DFT results

Ti₃AlCN MAX phase (P3̄m1, no. 164) by PET-OMAD-S (machine-learned potential) => formation energy -1.2 eV/atom
ordered Hf₀.₅Ti₀.₅S₂ (Imma, no. 74) by LDA => bulk modulus 54 GPa
TiPtSe₄ (P3̄m1, no. 164) by LDA => volume 20 Å³/atom
MgAs₂O₆ (P3̄1m, no. 162) by SCAN0 => theoretical band gap 6.3 eV